First-principles data

Compound  Symmetry  Functional  Bulk modulus [GPa]
TiBa2S4  Pnma, No. 62  r²SCAN+rVV10  39
Sn6LaSr  P4/mmm, No. 123  r²SCAN  52
Sn4Cu4Nd3  Immm, No. 71  r²SCAN  84
zinc selenite  P21/c, No. 14  r²SCAN  50
cubic Laves phase Cr2Ta  -  r²SCAN  260
SnCu3Cs2F12  R-3m, No. 166  r²SCAN  39
LuNaCs2F6  Fm-3m, No. 225  r²SCAN  39
RuW3Ta4  Pmmm, No. 47  r²SCAN  264
Rh4RuY5  P4/mmm, No. 123  r²SCAN  118
Sm2C3N6  C2/m, No. 12  r²SCAN  104
La4GaAsSe2  P2/m  r²SCAN+rVV10  65
potassium chromite  R-3m, No. 166  r²SCAN+U  129
YbSe2  P4/nmm, No. 129  r²SCAN  66
In2Rh3Mg  P4/mmm, No. 123  r²SCAN  155
Al6CuCa  P4/mmm, No. 123  r²SCAN  76
GaNiV4  Cmmm, No. 65  r²SCAN  192
RhCo4S8  C2/m, No. 12  r²SCAN  91
platinum dibismuthide  P31m, No. 157  r²SCAN+rVV10  55
AuRhNiTi  Pmmm, No. 47  r²SCAN  213
CoHPO3·H2O  Pca21  r²SCAN+U+rVV10  54
C6H6NO8PrS  P-1, No. 2  r²SCAN+rVV10  42
Cu3Pt2Ni2  C2/m, No. 12  r²SCAN  202
NbVC2  R-3m  r²SCAN  283
Al3GaW3Ge2  C2, No. 5  r²SCAN  185
Y2Si9B36C  Cm, No. 8  r²SCAN  173
GaLiSi2O6 clinopyroxene  C2/c, No. 15  r²SCAN  130
InPtSi  P4/nmm, No. 129  r²SCAN  134
Mn9Ta2Zr  R-3m, No. 166  r²SCAN  89
Al3PtY4  Pmm2, No. 25  r²SCAN  71
Pr3Rb3P4S16  P-1, No. 2  r²SCAN+rVV10  20
Ru4TaHf3  P4/mmm, No. 123  r²SCAN  222
NaAgO  I4/mmm  r²SCAN  51